Calculated properties

Compound & Space group & System & Theory & Remark & Result \\
\hline
BH$_2$OH_ads on molybdenum (110) & - & - & detailed balance with unit sticking on rev-vdW-DF2 & this method missed its lab check on binding energies & log10 of the rate constant for desorption in s⁻¹ at 200 °C -5.3; log10 of the rate constant for desorption in s⁻¹ at 300 °C -1.3; log10 of the rate constant for desorption in s⁻¹ at 400 °C 1.5 \\
the hcp Ru(0001) / 4 atomic planes of hcp Ti(0001) / hcp Ru(0001) junction & - & listed from the bottom up, matched at 16:13:16 surface cells, strained by up to 1.5%, each crystal's close-packed rows turned from the last one's by 14° then 14° & r2SCAN & an idealized interface & interface distance d$_{int}$ between Ti and the top Ru 2.15 Å; closest Ti–Ru contact distance between the Ti and the overlying Ru 2.30 Å \\
nickel monoaluminide & Pm-3m, cubic & under [111] uniaxial tensile stress & r2SCAN & past the first instability in r2SCAN & lateral strain normal to both the tensile axis and [1-10] at 30% elongation -5.7 % \\
ML NbOCl$_2$ (structure type: NbOI$_2$) & - & at +4% strain along the metal-oxygen chain axis with the other axis held, relaxed from a polar start & PBEsol & the same calculation in r2SCAN+rVV10 missed its lab check & polar displacement of the metals along the metal-oxygen chain axis 0.234 Å \\
wurtzite Al0.67Sc0.33N with In on 12.5% of the cation sites & - & stress-free, one quasi-random Al26Sc16In6N48 cell, uniform polarization reversal through the layered hexagonal structure & LDA & the same calculation in r2SCAN+rVV10 missed its lab check; real films switch at far lower fields & intrinsic E$_c$ from the steepest slope of the path (forward) 11.0 MV/cm; intrinsic E$_c$ from the steepest slope of the path (backward) 10.8 MV/cm \\
surface reaction Ir(C$_2$H$_4$)$_2$_ads → Ir(C$_2$H$_4$)_ads + C$_2$H$_4$_ads over Ir(111) & - & - & harmonic transition-state theory on RPBE//rev-vdW-DF2 & - & log10 of the forward rate coefficient in s⁻¹ at 200 °C 9.4; log10 of the forward rate coefficient in s⁻¹ at 300 °C 9.9; log10 of the forward rate coefficient in s⁻¹ at 400 °C 10.2; log10 of the reverse reaction rate per site in s⁻¹ at unit coverages and 300 °C 7.2 \\
cyclo[C(CH)CH(O)CHCCCH] adsorbed on Ru(10-11) & - & - & rev-vdW-DF2 & this method missed its lab check & formation energy referenced to gas-phase CH$_4$, H$_2$O and H$_2$ 6.62 eV \\
added Ge atom in a-Al$_2$O$_3$ & - & energetically preferred site of each cell, arithmetic mean over cells & PBEsol on r2SCAN geometries & not checked against measurements; a learned potential made the glass; this method may prefer other sites & (4+/2+) transition level above the valence band 0.60 eV; (2+/0) transition level above the valence band 2.66 eV \\
nickel monosilicide & Pnma, orthorhombic & complex of two platinum atoms replacing two nickel atoms, MnP structure, 96-atom host supercell, relaxed distance 2.74 Å, ideal site distance 2.65 Å, 3 common host neighbors & PBEsol on rescaled r2SCAN geometries & not checked against measurements & E$_b$ (positive if bound) -0.031 eV \\
NiSi2 & - & B step (close-packed, with a triangular microfacet) on the (111) surface, fluorite structure, unreconstructed, terrace ending in a whole Si-Ni-Si layer, one layer high, from the vicinal (553) surface with terraces 14.3 Å wide, second lowest-energy edge termination in PBEsol at midway chemical potentials, whose least coordinated atom is Ni with 4 neighbours, with 1 fewer Si atom per period than the crystal and its terraces would have & r2SCAN+rVV10 on rescaled PBEsol geometries & this method missed its lab check & ledge energy per edge period with μ at the mean of its pure-element bounds 747 meV; step line energy at the midpoint of the chemical potential range bounded by the pure elements 196.4 meV/Å; E$_{step}$ per period (Ni-rich, μ_Ni = μ of pure Ni) 475 meV; E$_{step}$ per period (Si-rich, μ_Si = μ of pure Si) 1018 meV \\
surface reaction Al(C₂H₅)₃* + TiI₄* → Al(C₂H₅)₃I* + TiI₃* on the Al-terminated γ-TiAl(110) surface & - & - & RPBE//rev-vdW-DF2 & this method puts whole depositions too far uphill; may include the slab's own magnetism; an adsorbed state has a lower form, perhaps behind a barrier & surface reaction energy ΔE, each adsorbate in its own cell -1.20 eV \\
amorphous SiBCN containing 8 atomic percent hydrogen (modeled as Si$_{28}$B$_{24}$N$_{54}$C$_8$H$_{10}$) & - & one Ar atom, lowest-energy interstitial site of one cell, centre 3.02 Å from the nearest pristine host atom, shortest contact with the host Ar···H 3.02 Å, static configuration & r2SCAN+rVV10 & the glass is a bond-switching model & argon partial charge from Bader analysis -0.01 e; maximum atomic displacement of the glass 0.01 Å; strain energy stored in the glass 0.00 eV \\
pseudomorphic Ge on Si(001) & - & mean line of the regular Ge atoms inside the Ge in a stack & PBEsol ΔSCF on HSE06 geometries & one small model of the interface & difference of the Ge 2p binding energy from that of gaseous GeH4 (the solid's counted from the valence band maximum of Ge, and the gas's from the vacuum level) -6.96 eV \\
bare rutile GeO2(110) & - & etch step *Ge + *OH + HF(g) → *Ge-F + H2O(g) (HF turning OH into H2O; once the site has reacted with 1 HF), 1.07 nm² cell & HSE06-D3(BJ)//r2SCAN+rVV10 & not checked against measurements; a better way to the gas may need less; sensitive to the slab's thickness & energy change on desorption of the gaseous product 1.98 eV \\
hydroxylated α-Al2O3(0001), with 15.3 bridging OH per nm² & - & band of the bend of OH bonded to two Al and Hf (the lower in wavenumber of 2 such; 2 modes per cell) at the reacting site before the step O-H* + O-HfCl3* → (O)2HfCl2* + HCl (earlier: HfCl4 binds at O-H and loses Cl as HCl), 1.4 nm² cell & PBEsol & not checked against measurements; rough, from few k-points & per-cell infrared absorption intensity summed over x and y in the surface plane 730 km/mol \\
gaseous Sb(OH)2 & - & name: dihydroxoantimony & PBE0-D3(BJ)//ωB97X-D3(BJ) & not checked against measurements & IP_vert 7.93 eV; adiabatic ionisation energy 7.44 eV; electron affinity (vertical) 0.73 eV; EA_ad 0.99 eV; vertical detachment energy of the anion 1.17 eV \\
the reaction Al(C2H5)3I* + TaI4* → Al(C2H5)2I* + Ta(C2H5)I4* on Al-terminated Al3Ta(110) & - & - & optB88-vdW//rev-vdW-DF2 & the same calculation in rev-vdW-DF2 missed its lab check & activation barrier with respect to the separately adsorbed reactants 1.48 eV \\
amorphous SiO2 with 4.1 OH per nm² & - & C atom (in a molecule with no bond to the surface; bonded to H and 2 C; one of 5 alike) of intact adsorbed PhSH, coverage 0.69 per nm² & HSE06 ΔSCF on r2SCAN+rVV10 geometries & not checked against measurements; one small patch, and a learned potential made the glass; the surface is metastable, as it has a lower form & core-level C 1s binding-energy shift (relative to C bonded to H and 2 C in gaseous PhSH, 1.39 and 1.39 Å from its heavy neighbours) -0.76 eV \\
a-InGaZnO (In:Ga:Zn = 2:1:1) & - & O atom (neighbours Ga at 1.82 Å (which has 4 O), In at 2.19 Å (6 O), In at 2.34 Å (6 O), In at 2.35 Å (5 O)), undefected host, quenched structure no. 4, broadening width 1 eV, energies corrected to reproduce the experimental peak in ZnO & LAK with a full core hole on r2SCAN geometries & not checked against measurements; a learned potential made the glass & O K-edge XAS peak cross-section (1st of 2 peaks) 1.05 Mb; σ$_{abs}$ at O K-edge peak 2 of 2 0.68 Mb \\
a-InGaZnO (In:Ga:Zn = 1:3:2) & - & O atom (bonded to 2 Ga and 1 Zn at 1.83 to 1.96 Å) (the higher in coupling of 2 such), melt-quench model no. 7, without defects & LAK on r2SCAN geometries & such values missed their lab check; a learned potential made the glass & C_Q (e²qQ/h) of ¹⁷O 4.76 MHz \\
gaseous [MgEt2]2 & - & - & PBE0-D3(BJ) & - & magnitude of the dipole moment 0.58 D; E$_{HOMO}$ -6.05 eV; calculated frontier orbital energy gap 5.22 eV; zero-point vibrational energy 670.2 kJ mol⁻¹; S⦵(298 K) 572 J/(mol K); strongest infrared absorption peak, harmonic wavenumber 556 1/cm \\
the first intermediate in the aqueous cleavage of the Si-O bond of Si(CH2NH2)(OH)2-OSiH3 (a cluster model of a low-k film or a silane's monolayer) by HF with H3O⁺ & - & 3 further explicit waters, etchant at 1 mol/L, its parts already together, associative path; at this point: adduct & B3LYP-D4/C-PCM & - & Si(central)–O(leaving) bond length 1.666 Å; length of the new Si-F bond 1.771 Å; angle between the newly bound group and the leaving group at the reaction center 90 deg \\
heavily N-doped Si$_3$Ge (P-4m2) with 6.25% substitution on the Ge sublattice (7.5×10²⁰ cm⁻³) & - & ordered alloy, periodic array of neutral dopants, at the undoped r2SCAN lattice, site symmetry m, no spin-orbit coupling & LAK on r2SCAN geometries & not checked against measurements; another form is close in energy, and other methods may prefer it; one dopant per cell can't show mixed charge states & number of itinerant carriers in the host bands per dopant 0.00 \\
amorphous In-Ga oxide (In:Ga = 1:2) & - & O atom (bonded to 2 In and 2 Ga at 1.91 to 2.28 Å), defect-free, quenched sample 2 & r2SCAN with semicore states & such values missed their lab check; a learned potential made the glass & C_Q (e²qQ/h) of ¹⁷O 2.34 MHz \\
amorphous In$_2$O$_3$ after uptake of one water molecule (molecular, or dissociative to give two OH) & - & at a site beside a void where it rests at charge 0 as two hydroxyls, with O bonded to In at 2.20 Å, In at 2.23 Å, and O bonded to In at 2.20 Å, In at 2.35 Å, In at 2.42 Å & HSE06 (relaxed in HSE06) & a learned potential made the glass; not checked against measurements, and a related check on crystals missed; one site in one model & ΔE(molecule → 2 OH) -0.60 eV \\
F-43m SiGe containing 7.3×10²⁰ cm⁻³ of Al_Si defects (3.12% of Si sites) & - & neutral dopants arranged periodically in an ordered alloy, fixed undoped r2SCAN cell, without spin-orbit interaction & TASK on r2SCAN geometries & not checked against measurements & energy of the L-point electron valley measured from the conduction-band edge, without doping 0.541 eV; dopant-induced change in the L-valley offset from the conduction band edge 0.023 eV \\
amorphous In-Ga-Zn oxide (In:Ga:Zn = 2:2:1) & - & O atom (neighbours Ga at 1.84 Å (which has 4 O), Ga at 1.90 Å (5 O), In at 2.34 Å (6 O)), defect-free, quenched sample 1 & LAK ΔSCF on r2SCAN geometries & not checked against measurements; a learned potential made the glass & O 1s BE shift vs. mean O BE of the defect-free film 0.45 eV \\
anatase (titanium(IV) oxide) & - & interstitial Ag & DD-RSH-CAM & a further charge may be stable; a lower state may be missing; this method missed its lab check & q$_{max}$ (stable charge states) 3 e; minimum stable charge q$_{min}$ 0.00 e \\
gallium mononitride & - & Sc on the Ga site, charge state q = 0 & HSE06 & from a small supercell, whose images affect the defect strongly & Sc–N interatomic distance (3 closest N neighbours) 2.05 Å; Sc–N bond-stretching stiffness for each of the 3 N atoms closest to Sc 10.4 eV/Å²; 4th shortest Sc–N interatomic distance 2.07 Å; k$_{stretch}$(Sc–N) for the 4th nearest N 9.0 eV/Å² \\
bare Pt(111) slab & - & dichlorobis(cyclopentadienyl)hafnium adsorbed, A = 1.07 nm² per cell & optB88-vdW//r2SCAN+rVV10 & not checked against measurements; a lower, reacted state exists; its electronic state is in doubt & energy of molecular adsorption, with negative values meaning bound -1.32 eV \\
bare W(110) as against amorphous HfO$_2$ with 6.7 × 10¹⁴ OH/cm² & - & initial uptake of MoO2Cl2 after the inhibitor 3-hexyne (100 Pa; a full layer wherever it stays), p$_{precursor}$ = 10 Pa & transition-state theory on r2SCAN+rVV10 (no better than guessing on published processes) & this method missed its lab check on sticking probabilities; first steps on ideal surfaces, not a film's selectivity; one patch of a glass that a learned potential made; this approach missed its lab check on selectivity; uptake on W(110) is rough & log10 of the ratio of the uptake rate on W(110) to that on HfO$_2$ at 250 °C -2.3; log10 of the ratio of the uptake rate on W(110) to that on HfO$_2$ at 400 °C -2.8; log10 of the ratio of the uptake rate on W(110) to that on HfO$_2$ at 550 °C -3.1 \\
gas-phase reaction CuCp(vtms) → CuCp + SiMe3(vinyl) & - & vtms: vinyltrimethylsilane & ωB97M-V//PBE0-D3(BJ) & this method missed its lab check; unsure, as CCSD(T) disagrees & DH_298 (bond dissociation enthalpy) 173.9 kJ mol⁻¹; Gibbs free energy of reaction at 298 K and 1 bar 123 kJ mol⁻¹; Gibbs free energy of reaction at 500 K and 1 bar 86 kJ mol⁻¹; Gibbs free energy of reaction at 700 K and 1 bar 49 kJ mol⁻¹ \\